Computed values

formula	symmetry	functional	result
Bi4GeTe7	P-3m1	the study of doping limits (r2SCAN+rVV10, against HSE06's band edges)	n-type doping limit below the conduction-band bottom 0.526 eV; p-type doping limit above the valence-band top 0.38 eV
RhSbSe	P213	the study of doping limits (r2SCAN, against HSE06's band edges)	n-type doping limit below the conduction-band bottom -0.74 eV; p-type doping limit above the valence-band top -0.21 eV
SrP3	C2/m	the study of doping limits (r2SCAN, against HSE06's band edges)	n-type doping limit below the conduction-band bottom -0.308 eV; p-type doping limit above the valence-band top -0.41 eV
Rb2HfF6	P-3m1	the study of doping limits (r2SCAN, against HSE06's band edges)	n-type doping limit below the conduction-band bottom 0.97 eV; p-type doping limit above the valence-band top 1.07 eV
CuZn3InS5	P1	the study of doping limits (r2SCAN, against HSE06's band edges)	n-type doping limit below the conduction-band bottom 0.64 eV; p-type doping limit above the valence-band top 0.52 eV; higher doping limit 0.64 eV
YInS3	P21/m	the study of doping limits (r2SCAN, against HSE06's band edges)	n-type doping limit below the conduction-band bottom 0.118 eV; p-type doping limit above the valence-band top 1.12 eV
ordered GeSe0.75S0.25	Pm	the study of doping limits (r2SCAN+rVV10, against HSE06's band edges)	n-type doping limit below the conduction-band bottom 0.58 eV; p-type doping limit above the valence-band top -0.37 eV
In4GeAs2Te	I-42m	the study of doping limits (r2SCAN+rVV10, against HSE06's band edges)	n-type doping limit below the conduction-band bottom -0.38 eV; p-type doping limit above the valence-band top 0.43 eV
Rb2SnSi3O9	P63/m	the study of doping limits (r2SCAN, against HSE06's band edges)	n-type doping limit below the conduction-band bottom 0.59 eV; p-type doping limit above the valence-band top 0.30 eV
Ag2HgSiSe4	I-42m	the study of doping limits (r2SCAN+rVV10, against HSE06's band edges)	n-type doping limit below the conduction-band bottom 0.25 eV
LaP5	P21/m	the study of doping limits (r2SCAN, against HSE06's band edges)	n-type doping limit below the conduction-band bottom -0.67 eV; p-type doping limit above the valence-band top -0.76 eV; lower doping limit -0.76 eV
Ba2ZnS3	Pnma	the study of doping limits (r2SCAN+rVV10, against HSE06's band edges)	n-type doping limit below the conduction-band bottom 0.16 eV; p-type doping limit above the valence-band top 0.14 eV; higher doping limit 0.16 eV
antifluorite K2Se	-	the study of doping limits (r2SCAN+rVV10, against HSE06's band edges)	n-type doping limit below the conduction-band bottom -0.80 eV; p-type doping limit above the valence-band top 0.67 eV
Sr2CdAs2	Cmc21	the study of doping limits (r2SCAN, against HSE06's band edges)	n-type doping limit below the conduction-band bottom -0.32 eV; p-type doping limit above the valence-band top -0.09 eV
LaSeF	P63/mmc	the study of doping limits (r2SCAN, against HSE06's band edges)	n-type doping limit below the conduction-band bottom -1.06 eV; p-type doping limit above the valence-band top 0.88 eV
epsilon-VO(PO4)	Cc	the study of doping limits (r2SCAN, against HSE06's band edges)	n-type doping limit below the conduction-band bottom -1.05 eV; p-type doping limit above the valence-band top 1.84 eV; lower doping limit -1.05 eV
15R-ZnS	-	the study of doping limits (r2SCAN, against HSE06's band edges)	n-type doping limit below the conduction-band bottom 0.201 eV; p-type doping limit above the valence-band top -0.37 eV
InGaS3	P61	the study of doping limits (r2SCAN, against HSE06's band edges)	n-type doping limit below the conduction-band bottom 0.01 eV; p-type doping limit above the valence-band top 0.84 eV; lower doping limit 0.01 eV
Ag2HgGeTe4	I-4	the study of doping limits (r2SCAN+rVV10, against HSE06's band edges)	n-type doping limit below the conduction-band bottom 0.27 eV; p-type doping limit above the valence-band top 0.03 eV
wurtzite InN	P63mc	the study of doping limits (r2SCAN, against HSE06's band edges)	n-type doping limit below the conduction-band bottom -2.89 eV; p-type doping limit above the valence-band top 0.07 eV
Ag2ZnSiTe4	I-42m	the study of doping limits (r2SCAN+rVV10, against HSE06's band edges)	n-type doping limit below the conduction-band bottom 0.71 eV; p-type doping limit above the valence-band top -0.12 eV
CrVO4-type InPO4	Cmcm	the study of doping limits (r2SCAN, against HSE06's band edges)	n-type doping limit below the conduction-band bottom -0.57 eV; p-type doping limit above the valence-band top 0.75 eV
Sm2O2Se	P-3m1	the study of doping limits (r2SCAN+rVV10, against HSE06's band edges)	n-type doping limit below the conduction-band bottom -0.55 eV; p-type doping limit above the valence-band top -0.55 eV; lower doping limit -0.55 eV
InGaO3 II	-	the study of doping limits (r2SCAN, against HSE06's band edges)	n-type doping limit below the conduction-band bottom -1.59 eV; p-type doping limit above the valence-band top 1.22 eV; lower doping limit -1.59 eV